First-principles data

[r²SCAN] hexagonal Ti4SnC2Se [P-6m2, hexagonal], Hf(Ti) defect (site 1 of 2), site fraction 1/16: electronic DOS in a window of about ±0.4 eV centered on the Fermi energy = 0.416 states/eV per atom
[optB88-vdW] La4Pt3Zn [Pmm2], neutral Pt vacancy (site 3 of 3), 32-atom cell, from the pure elements (remark: doubtful: it includes the strain energy of another functional's geometry): E_f = 3.05 eV
[WC] orthorhombic SrPb3S4 [Cmmm, orthorhombic], Va(Sr) (q = 0) defect, 32 atoms per supercell: calculated width of the largest electronic gap close to EF = 0.767 eV, calculated HOMO-LUMO energy gap ΔEHL = 0.000 eV
[HISS] orthorhombic Ga2MnWO8 [Cmmm, orthorhombic]: calculated width of the largest electronic gap close to EF = 2.680 eV, calculated HOMO-LUMO energy gap ΔEHL = 2.680 eV, largest atomic spin magnetic moment = 2.744 Bohr magnetons